Simulation summary

orthorhombic Zn₂SnO₄ (Cmmm, orthorhombic), conduction electrons by HSE06+SOC -> 600 K Seebeck coefficient when doped to 1e+18 carriers per cubic centimeter -400 μV K⁻¹, 600 K Seebeck coefficient when doped to 1e+19 carriers per cubic centimeter -210 μV K⁻¹, 600 K Seebeck coefficient when doped to 1e+20 carriers per cubic centimeter -68 μV K⁻¹